Calculated properties

* the gas-phase oxidative addition Rh(CH2CHCH2)(CO)2 + SiHCl3 → RhH(CH2CHCH2)(SiCl3)(CO)2: transition-state theory with Eckart tunneling on PBE0-D3(BJ)//ωB97X-D3(BJ) (remark: the same calculation in ωB97M-V missed its lab check on rates; overstated, as the saddle lies below the reactants; may be far slower at low pressure) log10 of the rate constant in cm³ molecule⁻¹ s⁻¹ (100 °C, high-pressure limit) -15.2, log10 of the rate constant in cm³ molecule⁻¹ s⁻¹ (200 °C, high-pressure limit) -15.3, log10 of the rate constant in cm³ molecule⁻¹ s⁻¹ (300 °C, high-pressure limit) -15.4, log10 of the rate constant in cm³ molecule⁻¹ s⁻¹ (400 °C, high-pressure limit) -15.4
* Al-doped tetragonal (P42/nmc) ZrO2 with Al on 12.5% of cation sites and compensating vacancies on 3.12% of O sites, epitaxially strained to the (001) plane of the polar phase at 0% biaxial strain, in its own lowest-energy orientation, single Zr28Al4O62 SQS: r2SCAN+rVV10 (remark: not checked against measurements; the tetragonal cell is distorted, and is tetragonal only on average) shortest edge of the pseudocubic cell 5.015 Å, middle edge of the pseudocubic cell 5.056 Å, longest edge of the pseudocubic cell 5.277 Å
* α-cristobalite SiO2(101) with 4.9 single silanols per nm², band of the bend of OH bonded to Si (mixed with the Si-O stretch of OH bonded to Si; motion of the slab's own bonds; 2 modes per cell) at the reacting site before the step O-HfI3* + H → O-HfI2* + HI (earlier: HfI4 binds at O-H and loses I as HI), 1.6 nm² cell: r2SCAN+rVV10 (remark: not checked against measurements; less sure, as it couples to atoms that were held) infrared intensity (per cell, field normal to the surface) 69 km/mol
* amorphous In-Ga-Zn oxide (In:Ga:Zn = 2:3:1), H atom (neighbours Ga at 1.57 Å (which has 3 O); nearest O at 2.49 and 2.64 Å) at an O vacancy with one H 6.0 Å away (charge 0; as H on metal; the missing O was bonded to 1 In and 2 Ga; the metals nearest to the vacant site are In at 2.0 Å, Zn at 2.2 Å, Ga at 2.5 Å, Ga at 3.0 Å and In at 3.1 Å): HSE06 on r2SCAN geometries (remark: not checked against measurements; a learned potential made the glass; this form is never the stable one in HSE06) isotropic ¹H hyperfine coupling 3.9 MHz, principal ¹H hyperfine value (smallest in size) 3.1 MHz, principal ¹H hyperfine value (middle in size) 3.3 MHz, principal ¹H hyperfine value (largest in size) 5.4 MHz
* antipolar orthorhombic (Pbca) HfO2 with Sc on 6.25% of the cation sites and compensating vacancies on 1.56% of the O sites, clamped to the polar phase's (111) plane at -3% biaxial strain, in its own lowest orientation, one quasi-random Hf30Sc2O63 cell: r²SCAN (remark: not checked against measurements) energy relative to the polar Pca21 film -26.6 meV per formula unit
* the reaction C2H2* → 2 CH* on Si-terminated Mo3Si(110) precovered with 17.7 Si per nm², 1.35 nm² cell: RPBE//rev-vdW-DF2 (remark: not checked against measurements; the surface itself rearranges; an adsorbed state may be short-lived; the search may have missed a lower arrangement of the layer) reaction energy (each species adsorbed separately) -0.36 eV
* clean GaAs(110), reaction GaCl3(g) → GaCl2* + Cl* (dissociative adsorption; GaCl2 goes to the As atom and Cl to the Ga atom) at two bonded surface atoms (bare Ga and bare As), 1.35 nm² cell: ωB97M-V//r2SCAN+rVV10 (remark: r2SCAN+rVV10 missed its lab check on barriers) activation barrier (from the adsorbed state) 0.78 eV, transition-state energy (relative to the separated reactants) -1.49 eV, reverse barrier 0.33 eV
* Si–C bond cleavage in the low-k organosilicate cluster model Si(OH)2F–CH3 by F⁻ with NH4⁺ in aqueous solution, 3 additional explicit water molecules, 1 M preassociated etchant, associative pathway: LC-ωPBE-D3(BJ)/SMD//B3LYP-D4 (remark: this method missed its lab check) Gibbs energy of the reactant complex relative to the separated reactants (25 °C) 12.6 kJ/mol, Gibbs energy of the first transition state relative to the separated reactants (Si-F forms, 25 °C) 40.3 kJ/mol, Gibbs energy of the intermediate relative to the separated reactants (adduct, 25 °C) 27.4 kJ/mol, Gibbs energy of the second transition state relative to the separated reactants (Si-C breaks and H transfer, 25 °C) 180.6 kJ/mol, Gibbs energy of the product complex relative to the separated reactants (25 °C) -79.0 kJ/mol
* In adatom on Cu(100): transition-state theory on r2SCAN+rVV10 (remark: this method missed its lab check on barriers; the prefactor is assumed, and may be tenfold off) rate per path of exchange with a surface atom (25 °C) 0.0011 s⁻¹, rate per path of exchange with a surface atom (100 °C) 1.3 s⁻¹, rate per path of exchange with a surface atom (250 °C) 4100 s⁻¹, rate per path of exchange with a surface atom (400 °C) 360000 s⁻¹
* gaseous Hf(vinyl)(NMe2)3, name: tris(dimethylamido)(vinyl)hafnium: PBE0-D3(BJ)//ωB97X-D3(BJ) (remark: not checked against measurements) vertical ionization energy 7.46 eV, adiabatic ionization energy 6.94 eV
* rutile TiO2 (space group P42/mnm), Pd on Ti's site, net spin 1 μB at charge +1 and 0 μB at charge 0: DD-r2SCAN (remark: the same atoms are lower as another defect; depends on the cell's size; from an extrapolated curve; such values missed their lab check) relaxation energy (charge +1, from the geometry of charge 0) 0.96 eV, Huang Rhys factor (charge +1, from the geometry of charge 0) 27
* Hf at the Cu(111)‖3C-SiC(111) coincidence interface, SiC being Si-terminated, one solute per 0.72 nm² of interface, lattice-matched at 13:9 surface cells with a 13.9° twist, mismatch strain of -1.4% and -1.4% taken up by SiC: RPBE (remark: the same calculation in r2SCAN missed its lab check; an idealized interface, with no sites tried inside the SiC; the conductor would break within itself first) Rice-Wang change in the work of separation per solute atom (negative if embrittling) (solute on the Cu fracture surface) 0.68 eV
* free-standing TiO2(110) thin film (rutile, P42/mnm, 6 cation layers), 2×1 cell, bare, 2 Dy and 1 V_O per 38 Å² cell with Dy substituted for Ti, dopants in the middle layers: PBEsol on r2SCAN+rVV10 geometries (remark: not checked against measurements) solution energy (taking up bixbyite Dy2O3 and giving off rutile TiO2) 0.655 eV per Dy, magnitude of the change on doping in the vacuum-level step 0.70 eV
* Mo atom inserted into amorphous MgSiO3, q = 0, ensemble mean over amorphous models, lowest-energy site in each: r2SCAN+rVV10 on r2SCAN geometries (remark: not checked against measurements; a learned potential made the glass) solution energy (against bulk Mo) 3.96 eV, solution energy (against a free Mo atom) -2.03 eV
* amorphous In-Ga-Zn oxide (In:Ga:Zn = 3:1:2), O atom (bonded to 3 In and 1 Ga; 3.83 Å from the defect) at an O vacancy holding two H (charge +2; as one H on metal and a hydroxyl; the missing O was bonded to 1 In and 2 Zn; nearest metals Zn at 1.9 Å, Zn at 2.0 Å, In at 2.1 Å, In at 3.3 Å and Ga at 3.4 Å): r²SCAN (remark: not checked against measurements; a learned potential made the glass; without the cell's charged background, about 0.2 eV higher per unit of positive charge; with the core hole its sign may differ) initial-state O 1s binding-energy shift (relative to its element's mean in the defect-free film) 0.01 eV, initial-state O 1s binding-energy shift (relative to the same atom without the defect) 0.05 eV
* t-phase HfO2 (space group P42/nmc) with 6.25 cation% Si and 6.25 cation% Ti, σ = 0, single SQS configuration, Hf28Si2Ti2O64: r²SCAN (remark: the same calculation in r2SCAN+rVV10 missed its lab check; the tetragonal cell is distorted, and is tetragonal only on average; the cell is held, and may deform if free) mean static permittivity (at fixed strain) 41.2, lowest principal static permittivity (at fixed strain) 18.4, middle principal static permittivity (at fixed strain) 50.8, highest principal static permittivity (at fixed strain) 54.3
* hydroxylated β-Ga2O3(010), with 5.8 terminal OH and 5.8 bridging OH per nm², etch step *Ga + *OH + HF(g) + NH3(g) → *Ga-F + H2O(g) + NH3(g) (HF turning OH into H2O, with NH3 as the proton's relay), 1.37 nm² cell: RPBE//r2SCAN+rVV10 (remark: not checked against measurements) reaction energy (from the separated reactants to the separated products) -0.03 eV, reaction energy (from the separated reactants to the separated products, at the best site found) -0.51 eV, reaction energy (from the separated reactants to the adsorbed products, before desorption) -1.06 eV
* amorphous In-Ga-Zn oxide (In:Ga:Zn = 1:3:6), O atom (of those within 4 Å) whose 1s level changes most at an O vacancy holding one H (charge -1; with two electrons trapped on metals): LAK on r2SCAN geometries (remark: such values missed their lab check; a learned potential made the glass; some sites may ionize in a larger cell; some sites aren't minima in HSE06; some sites include a lasting rearrangement of the glass; most sites are probably less stable than at charge +1) size of the quadrupole coupling C_Q of ¹⁷O (mean over the 3 sites where it's bonded to 1 Ga and 3 Zn) 1.68 MHz, size of the quadrupole coupling C_Q of ¹⁷O (mean over the 3 sites where it's bonded to 1 In, 1 Ga and 2 Zn) 2.49 MHz, size of the quadrupole coupling C_Q of ¹⁷O (mean over the 5 sites where it's bonded to 4 Zn) 2.57 MHz
* ordered Mg0.125Zn0.875Se (space group F-43m), Zn-site Sc, ordered alloy, Wyckoff position 4b, coordinated by 4 Se at an average distance of 2.47 Å: r²SCAN Bader charge of the Sc atom (defect charge +1) 1.79 e
* ZnTe (space group F-43m), S substituting for Te at the Te core of a 30° Shockley partial, Burgers vector 1/6⟨112⟩, line direction ⟨110⟩, glide plane (111), lowest-energy core found, one defect per 17.3 Å of line: dielectric-dependent r2SCAN hybrid on r2SCAN geometries (remark: the same calculation in r2SCAN missed its lab check in Si) binding energy to the dislocation (positive if they attract, charge 0) 0.31 eV
* osmium atom replacing platinum in a free-standing 1T-PtS2 monolayer: rev-vdW-DF2 (remark: a lower bound, as the guest's own compounds aren't counted; not checked against measurements) formation energy when neutral (Pt-rich, with Os from hcp Os) 1.58 eV, formation energy when neutral (S-rich, with Os from hcp Os) 0.59 eV
* ordered Mg0.25Zn0.75Se (space group P-43m), W interstitial defect, chemically ordered alloy: r²SCAN (remark: the spin is unsure; a lower state may be missing) unpaired electrons (charge +3) 3, unpaired electrons (charge +2) 2, unpaired electrons (charge +1) 1, local moment on the W atom (charge +3, in its PAW sphere) 2.38 μB, local moment on the W atom (charge +2, in its PAW sphere) 1.59 μB, local moment on the W atom (charge +1, in its PAW sphere) 0.81 μB
* AlN (space group P63mc) with 1.39% Ge occupancy of the Al sites (6.7×10²⁰ Ge atoms per cm³), ordered neutral dopants, r2SCAN lattice parameters of the pristine host, site symmetry 3m: r²SCAN (remark: not checked against measurements) mean nearest-neighbor distance of Ge 2.032 Å, shortest nearest-neighbor distance of Ge 2.000 Å, longest nearest-neighbor distance of Ge 2.128 Å, displacement of Ge from the lattice site 0.03 Å, magnetic moment per dopant 1 μB, mean nearest-neighbor distance of the replaced atom in the undoped host 1.891 Å
* C substituting for Si at the Σ3 (111)[1-10] symmetric tilt grain boundary in diamond-cubic Si, in charge state 0, with 1.16 nm² of boundary area per solute atom: HSE06 (remark: not checked against measurements) segregation energy from a substitutional site in bulk Si (negative if bound) (most stable site) 0.17 eV